DFT results

At the r2SCAN+U+rVV10 level, the (100) surface of Mn(SO4)2 (C2/m) (ending in O over S, O and 2 O, from the bulk band edges) shows an ionization potential of 9.69 eV.